First-principles data

In the lab, BaPo (Fm-3m) shows a density of 6.3 g/cm³ (halite type). rock-salt BaPo was studied in HSE06 hybrid DFT, where its computed least direct gap equals 2.58 eV, its computed band gap with spin-orbit coupling equals 1.29 eV, its density equals 6.19 g/cm³ and its energy above competing phases equals -269 meV/atom.
HfCoPt2 (P4/mmm, no. 123) was studied in r2SCAN meta-GGA, where its bulk modulus equals 218 GPa.
In experiments on CaWO4 (scheelite, I41/a), the electronic permittivity is 3.65 (in the basal plane). Within r2SCAN meta-GGA, CaWO4 (P2/c) is found to have an electronic permittivity by r2SCAN of 3.91.
Sc3Mn4Ge4 (Immm, no. 71) was studied in r2SCAN meta-GGA, where its largest atomic moment equals 3.47 μB, its magnetisation equals 0.00 T, its size of the spin polarisation at Fermi level equals 0.00 % and its lead of parallel spins over the best other order equals -117 meV per magnetic atom.